First-principles data

formula & symmetry & system & method & remark & result \\
\hline
gaseous Al(CH2Ph)Cl2⁻ & - & doublet, anion of: (benzyl)dichloroaluminium & ωB97X-D3(BJ) & - & Hirshfeld charge on the Al atom 0.14 e; Hirshfeld charge on the benzyl ligand -0.42 e; least positive Hirshfeld charge on one Cl atom -0.37 e; most positive Hirshfeld charge on one Cl atom -0.35 e; Hirshfeld spin population on the Al atom 0.74; Hirshfeld spin population on the benzyl ligand 0.12 \\
the gas-phase dissociation InMe(NH2)⁻ → InMe + NH2⁻ & - & - & ωB97M-V//ωB97X-D3(BJ) & not checked against measurements; a structure keeps a stray imaginary mode & dissociation energy at 0 K 2.45 eV \\
interstitial B at the (112)[1-10] symmetric tilt grain boundary in C11b MoSi$_2$ & - & A = 0.82 nm² per solute & r2SCAN meta-GGA & not checked against measurements & Rice-Wang change in the work of separation per solute atom (negative if embrittling) (solute at its most stable site on either fracture surface) -0.67 eV; change in the work of separation per area (solute at its most stable site on either fracture surface) -0.13 J/m²; free-surface segregation energy from an interstitial site in bulk MoSi2 (negative if bound) (solute at its most stable site on either fracture surface) -2.38 eV \\
free-standing (101) slab of polar orthorhombic (Pca21) ZrO$_2$ with 8 cation layers & - & c as the polar axis, uptake of 3 NH$_3$ per surface in a 37 Å² cell & PBEsol on r2SCAN+rVV10 geometries & not checked against measurements & energy of the crystal that it was cut from relative to the bulk monoclinic (P21/c) phase 52.3 meV per cation \\
the reaction CH2CHCH* → CHCHCH* + H* on Si-terminated C54-TiSi2(111) & - & - & r2SCAN+rVV10//rev-vdW-DF2 & not checked against measurements & reaction energy (each species adsorbed separately) -0.03 eV \\
monoclinic HfO2 & P21/c & vanadium (V, which isn't a vacancy) on Hf's site, in its lowest form at each charge & HSE06 hybrid DFT & not checked against measurements & transition level above valence band (0/-1) 2.45 eV; pressure coefficient of the transition level's height above the valence band (0/-1) 18 meV/GPa; pressure coefficient of the transition level's depth below the conduction band (0/-1) -17 meV/GPa \\
reaction WO(Cp)* → WO* + (Cp)* on W(110) & - & - & optB88-vdW//rev-vdW-DF2 & this method puts whole depositions too far uphill & reaction energy (each species adsorbed separately) 0.51 eV \\
the gas-phase reaction WO2I2 + SiH4 → WO2HI + SiH3I & - & - & transition-state theory on ωB97M-V//PBE0-D3(BJ) & not checked against measurements & log10 of the rate per molecule in s⁻¹ under 100 Pa of the co-reactant (200 °C) -9.7; log10 of the rate per molecule in s⁻¹ under 100 Pa of the co-reactant (300 °C) -7.5; log10 of the rate per molecule in s⁻¹ under 100 Pa of the co-reactant (400 °C) -6.0 \\
aqueous cleavage of the Si-O bond of Si(OSiH3)2(CH3)-OSiH3 (a cluster model of a low-k organosilicate) by water (helped by NH4⁺) & - & 3 added explicit waters, c(etchant) = 1 mol/L, along the associative path & PBE0-D3(BJ)/SMD//B3LYP-D4 & this method missed its lab check; the change with temperature is unreliable & log10 of the Eyring rate per bond in s⁻¹ (80 °C, 1 mol/L of etchant) -5.9 \\
clean Co(0001) surface & - & Mo atom (in Cl3Mo; bonded to 3 Cl, and to 2 Co of the surface) of the adsorbed product of the step MoCl4* → MoCl3* + Cl* (earlier: MoCl5 dissociates at its bond to Cl), adsorbate coverage of 1.19 per nm² & RPBE ΔSCF on r2SCAN+rVV10 geometries & its lab check passed, but had no case like this; its calibration, in a metal, may not carry over; the product may have lower forms; about the mean of a spin-split line; less sure for a transition metal in a compound & core-level Mo 3d5/2 binding energy (from the Fermi level, calibrated to one measured line) 228.38 eV \\
Sn-doped brookite TiO$_2$ (4 Sn on Ti sites per 8 f.u.) & - & single stress-free SQS cell, P1 & r2SCAN+rVV10 & not checked against measurements; the brookite cell's phonons weren't tested & mean bond length of Sn 2.050 Å; effective coordination number of Sn 6; mean bond length of Ti 1.959 Å; effective coordination number of Ti 5.8 \\
clean (100) surface of TiN & - & SiH2I2 adsorbed on a full inhibitor layer of butanethiol (bound by BuSH → C4H9S* + ½ H2; 5.6 per nm²), less one molecule per cell,, slab cell with a surface area of 1.78 nm² & optB88-vdW//r2SCAN+rVV10 & not checked against measurements; the reference layer relaxed to a lower form & molecular adsorption energy (negative if bound) -0.55 eV \\
disilicon dinitride oxide (Si$_2$N$_2$O) & Cmc2$_1$ & vacancy–H complex (V$_{\mathrm{N}}$–H$_{\mathrm{i}}$), charge +1, spin 1/2, about C1 symmetry, nucleus: N with 3 Si at 1.70 to 1.73 Å, 3.17 Å from the atom with the most spin & r2SCAN on HSE06 geometries & this charge is never the stable one; in a test radical the isotropic part was over 25% off the all-electron value & isotropic ¹⁴N hyperfine coupling a 18.6 MHz; axial ¹⁴N hyperfine coupling b (A∥ = a + 2b) 2.84 MHz \\
amorphous InGaZnO$_4$ generated with a cooling rate of 270 K/ps & - & O atom (bonded to 2 Ga and 2 Zn; 2.84 Å from the defect) at an O vacancy holding two H (charge 0; as two H on metals; the missing O was bonded to 3 Zn; nearest metals Zn at 1.6 Å, Zn at 2.1 Å, Zn at 2.3 Å, Zn at 3.1 Å and In at 3.7 Å) & r2SCAN meta-GGA & such values missed their lab check; a learned potential made the glass & quadrupole coupling C_Q of ¹⁷O -2.81 MHz; field-gradient asymmetry η 0.08 \\
surface reaction ScCl$_3$(ads) + AlH$_2$(ads) → AlH$_2$Cl(ads) + ScCl$_2$(ads) on Al/Sc-terminated Al$_3$Sc(111) & - & - & RPBE//rev-vdW-DF2 & this method puts whole depositions too far uphill & reaction energy (each species adsorbed separately) 0.79 eV \\
neutral Nb atom interacting with a neutral Hg atom in vacuum & - & vs. E$_{cm}$, classical scattering on the repulsive part of V(r), lowest state found & scalar-relativistic PBE0 & not checked against measurements & momentum-transfer cross section (at 100 eV) 5.42 Å²; momentum-transfer cross section (at 300 eV) 3.50 Å²; momentum-transfer cross section (at 1000 eV) 2.03 Å²; momentum-transfer cross section (at 3000 eV) 1.13 Å² \\